Calculated properties

formula; case; theory; remark; electrostatic potential step (vacuum above minus below) [V]
2D heterojunction of monolayer SnSe2 and polar α-In2Se3-structured monolayer In2Te3; 2×2/√3×√3 stacking, 30° rotation, mismatch taken up by the polar layer, its dipole and fourfold-coordinated side facing SnSe2; optB86b-vdW; "not checked against measurements; rough, as the gap is nearly or fully closed"; 0.352
monolayer SnSe2 on a polar monolayer of α-In2Se3-type Al2Se3; 1×1 on 1×1 cells, the polar layer strained to fit, the polar layer's dipole away from SnSe2, which lies on its sixfold side; rev-vdW-DF2; not checked against measurements; -1.768
monolayer H-WTe2 on a polar monolayer of α-In2Se3-type Ga2S3; 1×1 on 1×1 cells, the polar layer strained to fit, the polar layer's dipole away from H-WTe2, which lies on its sixfold side; rev-vdW-DF2; "not checked against measurements; rough, as the gap is nearly or fully closed"; -1.177